First-principles data

a-Al<sub>2</sub>O<sub>3</sub>-B<sub>2</sub>O<sub>3</sub>-SiO<sub>2</sub> (molar ratio 71.7:17:11.3) by r²SCAN+rVV10 (remark: a learned potential made the glass) => phonon heat capacity C<sub>v</sub>(100 K) in the harmonic approximation 0.227 J/(g K), phonon heat capacity C<sub>v</sub>(150 K) in the harmonic approximation 0.400 J/(g K), phonon heat capacity C<sub>v</sub>(200 K) in the harmonic approximation 0.556 J/(g K), phonon heat capacity C<sub>v</sub>(250 K) in the harmonic approximation 0.687 J/(g K), phonon heat capacity C<sub>v</sub>(300 K) in the harmonic approximation 0.793 J/(g K), phonon heat capacity C<sub>v</sub>(400 K) in the harmonic approximation 0.945 J/(g K)